r2SCAN predicts that N in an interstitial position (N<sub>i</sub>) in IGZO in No. 10 (cation-ordered cell, M = 1 μB at charge +2, M = 2 μB at charge +1, metastable structure in charge state +2) (remark: one charge is never the lowest (negative U); one charge would lose its carrier to a band; such values missed their lab check) has an effective phonon energy ħΩ in charge state +2, along the +2/+1 configuration coordinate of 26 meV, an E(q = +1, R<sub>eq</sub> of q = +2) − E(q = +1, R<sub>eq</sub> of q = +1) of 1.78 eV, a S<sub>HR</sub> in charge state +1, from the geometry of charge state +2 of 51 and an effective phonon energy ħΩ in charge state +1, along the +2/+1 configuration coordinate of 32 meV. HSE06 ΔSCF on r2SCAN+rVV10 geometries gives an F atom (in C4F6, which has no bond to the surface; bonded to C; F-C 1.35 Å; one of 4 alike) of reacted octafluorocyclobutane (split into C4F6 (with no bond to the surface) and 2 × F (on Si)) on clean (100) surface of silicon with p(2×2) ordering of buckled dimers (adsorbate coverage of 0.85 per nm²) (remark: not checked against measurements; other products may be lower) a chemical shift ΔE<sub>b</sub> of the fluorine 1s binding energy relative to fluorine bonded to carbon in C<sub>4</sub>F<sub>8</sub> vapour of -1.63 eV. optB88-vdW//r2SCAN+rVV10 predicts that an inhibitor layer of acetic acid (bound by AcOH → C2H3O* + O* + ½ H2) on clean (110) surface of molybdenum (A = 1.54 nm² per cell) (remark: r2SCAN+rVV10 missed its lab check on layers' densities and losses; the first product reacted further) has a differential adsorption reaction energy per molecule, 3.9 → 4.6 molecules/nm² (negative = exothermic) of -1.91 eV. r2SCAN + a Boltzmann size-effect model gives ZrNi<sub>2</sub>Si<sub>2</sub> in No. 139 (monocrystalline with (100) top facet, current flow along [010], zero surface specularity) (remark: not checked against measurements; its bulk resistivity comes from a calculation that missed its lab check) a ρ(295 K) of a square wire, w = h = 5 nm of 44.5 μΩ-cm, a ρ(295 K) of a square wire, w = h = 10 nm of 29.7 μΩ-cm and a ρ(295 K) of a square wire, w = h = 20 nm of 22.3 μΩ-cm. LAK on r2SCAN geometries gives tetragonal SnO<sub>2</sub> (P42/mnm) with 6.25% of the Sn atoms replaced by Ge (1.7×10²¹ cm⁻³) (periodic charge-neutral doping, pristine r2SCAN lattice constants, SOC not included) (remark: the same calculation in HSE06 missed its lab check) a calculated dopant-induced band-gap change ΔE<sub>g</sub> between host-derived band edges of -0.213 eV. r2SCAN+rVV10 predicts that the reaction Na-O + H2O → Na-OH + H-O of one molecule with one Na-O bond in Na<sub>2</sub>Si<sub>2</sub>O<sub>5</sub> in non-crystalline form (at one 2.48 Å bond picked for a low transition state, with the attacked Na bonded to 4 O, and the leaving O to 1 Si and 3 Na at angles of 96°, 120° and 121° to the bond, at the transition state) (remark: a learned potential made the glass; other bonds change too; leaves out any barrier to the bond's final parting) has a partial-Hessian imaginary frequency (remaining host atoms fixed) of 113 cm^-1, a distance of the departing oxygen atom from the attacked sodium atom of 2.86 angstrom, a Na(attacked)–O(molecule) distance of 2.41 angstrom, a distance of the transferred hydrogen atom from the molecule's oxygen atom of 2.45 angstrom and a separation between the departing oxygen and the hydrogen being transferred of 0.97 angstrom. PBE0-D3(BJ) on r2SCAN+rVV10 geometries gives the reaction Si-C + CH3OH → Si-OCH3 + H-C of one molecule with one Si-C bond in a-SiCN:H (39 at.% H, Si<sub>36</sub>N<sub>22</sub>C<sub>28</sub>H<sub>54</sub>) (at one 1.89 Å Si–C bond selected for a low-energy product, attacked Si coordinated by 1 H, 1 N and 2 C, leaving C by 1 H and 3 Si at 90°, 110° and 146° to that bond) (remark: the same calculation in r2SCAN+rVV10 missed its lab check on reaction energies; the glass is a bond-switching model) a ΔE<sub>r</sub> with respect to the isolated gas molecule and the empty glass host (exothermic if < 0) of -2.13 eV. transition-state theory on HSE06-D3(BJ)//r2SCAN+rVV10 predicts that dichlorobis(cyclopentadienyl)hafnium adsorbed on a full inhibitor layer of acetylacetone (enol) (bound by Hacac + NH2* → C5H7O2* + NH3; 3.4 per nm²) on NH<sub>2</sub>/NH-terminated amorphous Si<sub>3</sub>N<sub>4</sub> (4.3 NH<sub>2</sub>/nm², 4.3 NH/nm²) (supercell area 1.16 nm², p<sub>gas</sub> = 10 Pa) (remark: not checked against measurements; one patch of a glass that a learned potential made; the slab has a lower form; with estimated vibrations) has a log10 of the equilibrium fractional coverage of the molecular (non-dissociated) precursor state at 250 °C, ignoring its reactions of -6.8. ωB97X-D3(BJ) gives gaseous As(NH2)2 (name: diamidoarsenic) a Hirshfeld charge on As of 0.16 e, a q<sub>Hirshfeld</sub> per amido ligand of -0.08 e, a net Hirshfeld spin population at the As site of 0.77 and an integrated Hirshfeld spin density on each amido ligand of 0.11. PBEsol gives an Al monovacancy (V<sub>Al</sub>) in Cu<sub>2</sub>Al<sub>3</sub> in No. 164 (remark: not checked against measurements; its lowest form is Cu vacancy plus Cu on Al's site) a complex binding energy for Cu vacancy and Cu on Al's site (positive means attraction) of 0.18 eV. rev-vdW-DF2 gives atomic S on the Rh(111) surface (1.8 S atoms/nm², most stable site) (remark: this method missed its lab check on pure metals) a ΔE_S = E(S*) − E(*) − [E(H<sub>2</sub>S, gas) − E(H<sub>2</sub>, gas)] of -2.43 eV. r2SCAN+rVV10 predicts that perovskite SrTiO3 with 4 Ba for Sr in 8 formula units (one quasi-random cell, (001) film clamped to the lattice of SrVO3, space group P42mc) (remark: not checked against measurements; for one orientation of the dopants) has a calculated E<sub>gap</sub> of 2.36 eV. r2SCAN+rVV10 predicts that the etch step (*O)2Si(CH3)2 + HF(g) + HF(g) → (*O)2SiF(CH3) + CH4(g) + HF(g) (HF replacing CH3, with a second HF as the proton's relay) on amorphous SiO<sub>2</sub> with a surface Si-CH<sub>3</sub> density of 4.1 nm⁻² (1.45 nm² slab cell, reaction at the Si with starting bonds of 1.64 and 1.65 Å to O and 1.84 and 1.85 Å to C, of which the 1.85 Å one is cleaved) (remark: this method missed its lab check on barriers; may include the release of crowding strain; one patch of a glass that a learned potential made; one site of one small amorphous model) has a forward barrier from the adsorbed state of 1.97 eV, a transition-state energy relative to the separated reactants of 1.02 eV and a reverse barrier from the adsorbed products of 3.25 eV. HSE06 (partly with r2SCAN force constants) + T-matrix and Boltzmann transport predicts that H at the O position (H<sub>O</sub>) in α-alumina in No. 167 (charge state +1, free-carrier scattering neglected, defect concentration 1 × 10²⁰ cm⁻³, T = 300 K, RTA) (remark: the same calculation in r2SCAN missed its lab check on dopants that give free carriers; the defect's scattering is probably a little low) has a phonon frequency at 50% thermal conductivity accumulation of 4.6 THz and a Λ<sub>ph</sub> at 50% cumulative κ<sub>ph</sub> of 56 nm. PBE0-D3(BJ) predicts that gaseous SiH2F2 has a μ of 1.51 D, a HOMO eigenvalue of -9.91 eV, a calculated ΔE<sub>HOMO</sub>-LUMO of 9.74 eV, a zero-point energy (ZPE) of 59.9 kJ/mol and a standard entropy S° at 298 K of 263 J/(mol K). harmonic transition-state theory on rev-vdW-DF2 predicts that the bond-breaking step that turns adsorbed SiH<sub>2</sub>Cl<sub>2</sub> into adsorbed SiHCl<sub>2</sub> plus hydrogen adatom on Co/Si-terminated CoSi(100) (remark: this method missed its lab check on barriers; it probably has a faster way to split) has a base-10 logarithm of the forward reaction rate constant in s⁻¹ at 200 °C of 10.6, a base-10 logarithm of the forward reaction rate constant in s⁻¹ at 300 °C of 11.1, a base-10 logarithm of the forward reaction rate constant in s⁻¹ at 400 °C of 11.4, a log10 of the reverse rate constant in s⁻¹ at 300 °C, per site at unit coverages of 10.2 and a log10 of the reactive sticking coefficient at 300 °C of 0.0. HSE06 ΔSCF on r2SCAN+rVV10 geometries predicts that a surface Hf atom (bonded to 6 O, and to O of the adsorbate; 1.5 Å below the adsorbate-free surface's top heavy atom; one of 2 alike) beside intact adsorbed acetylacetone (enol) on hydroxylated monoclinic HfO2(-111), with 2.3 terminal OH and 2.3 bridging OH per nm² (coverage 0.76 per nm²) (remark: its lab check passed, but had no case like this; at best metastable, as a reacted form is lower; a bond of the surface opens; less sure for a transition metal in a compound) has a hafnium 4f7/2 core-electron binding energy shift (ΔCEBE) from the same level in the substrate of 0.04 eV. LAK ΔSCF on r2SCAN geometries predicts that an O atom (bonded to 2 Zr at 1.94 to 2.02 Å with an angle of 110°; 3.8 Å into the amorphous ZrO2 from the electrode's outer plane) in a stack of metal-insulator-metal stack (amorphous ZrO<sub>2</sub>, TiN(001) electrodes) (remark: atoms' shifts narrowly missed their lab check; one small model of the interface; the stack has a lower, rebuilt form; the shift's zero is unsure by a few tenths of an eV) has an O 1s core-electron binding energy shift (ΔCEBE), zeroed at the mean for amorphous ZrO<sub>2</sub> lying 3 to 5.5 Å from the metal of -0.94 eV. harmonic transition-state theory on r2SCAN+rVV10//rev-vdW-DF2 gives the elementary step IrCl3* + * → IrCl2* + Cl* on Ir(111) (remark: the same calculation in rev-vdW-DF2 missed its lab check on barriers; a bond is so stretched that an adsorbate may be little more than its pieces; it probably has a faster way to split) a log10 of the reverse rate constant in s⁻¹ at 300 °C, per site at unit coverages of 6.0. transition-state theory on optB88-vdW//r2SCAN+rVV10 gives tricarbonyl(trimethylenemethane)ruthenium adsorbed on a full inhibitor layer of HCOOH (bound by HCOOH → CHO2* + ½ H2; 7.6 per nm²) on clean (0001) surface of ruthenium (supercell area 1.57 nm², p<sub>gas</sub> = 10 Pa) (remark: not checked against measurements; with estimated vibrations) a log10 of the equilibrium fractional coverage of the molecular (non-dissociated) precursor state at 250 °C, ignoring its reactions of -7.9. r2SCAN+rVV10 gives Mo single atom on a free-standing 1H-MoS<sub>2</sub> monolayer with a single O-for-S substitution in the top S layer (remark: this method missed its lab check) a binding energy at the most stable site, relative to the free atom (positive = bound) of 2.52 eV, an E<sub>TS</sub> − E<sub>free</sub> atom for penetration through the sheet of 0.91 eV, an energy relative to bulk Mo at its deepest site of 3.47 eV, an energy at the through-sheet saddle point with respect to bulk molybdenum of 6.90 eV, a ΔE<sub>min</sub> (ref. adatom on pristine sheet) of -1.34 eV and a saddle-point energy for permeation through the sheet, relative to an adatom on the pristine sheet of 2.09 eV. DLPNO-CCSD(T)/CBS//B3LYP-D4 plus ωB97M-V/SMD solvation predicts that the aqueous cleavage of the Si-N bond of Si(NH2)2F-NHSiH3 (a cluster model of silicon nitride) by water (1 further explicit water, in pure water, associative path) (remark: this method missed its lab check) has a G<sub>rel</sub> of the product complex (25 °C, reference: infinitely separated reactants) of -50.8 kJ/mol. Experimentally, Ge (Fd-3m) has a defect level above the valence band of 0.05 eV (for Au, donor level) and a defect level below the conduction band of 0.7 eV (for Au, donor). HSE06 predicts that Au at a substitutional site (Au<sub>Ge</sub>) in diamond-cubic germanium in No. 227 (spin magnetic moments of 0 and 1 μB in charge states +1 and 0, respectively) (remark: the spin is unsure) has a (+/0) donor level above the valence band of 0.08 eV and a (+/0) donor level below the conduction band of 0.71 eV. PBEsol on r2SCAN+rVV10 geometries predicts that rutile TiO2 with 1 Mg for Ti and 1 O vacancy in 8 formula units (lowest arrangement found, (101) film clamped to the lattice of SnO2, space group P1, the ideal rutile cell's axes) (remark: not checked against measurements; for one orientation of the dopants) has a site-averaged aa component of the Mg Born effective charge tensor of 2.34 e, a bb component of the Born effective charge tensor averaged over Mg sites of 2.28 e, a mean cc component of the Born effective charge tensor of Mg of 2.41 e, a site-averaged aa component of the Ti Born effective charge tensor of 5.13 e, a bb component of the Born effective charge tensor averaged over Ti sites of 5.09 e and a mean cc component of the Born effective charge tensor of Ti of 6.28 e.